Simulation summary

crystal  space group  functional  result
tetragonal CaLa3Mg2  P4/mmm, no. 123  r2SCAN meta-GGA  shear modulus 18.3 GPa; Young's modulus 45.0 GPa; Poisson ratio 0.23; density 4.05 g/cm³; hydrostatic bulk modulus 27.6 GPa; universal anisotropy index 2.0
hexagonal Hf6CuTe2  P-62m, no. 189  r2SCAN meta-GGA  field gradient Vzz (Cu) -5.08 ×10²¹ V/m²; field gradient's asymmetry (Cu) 0.00; quadrupole coupling size (Cu) 27.0 MHz; highest NQR line (Cu) 13.5 MHz; field gradient Vzz (Te) -3.64 ×10²¹ V/m²; field gradient's asymmetry (Te) 0.00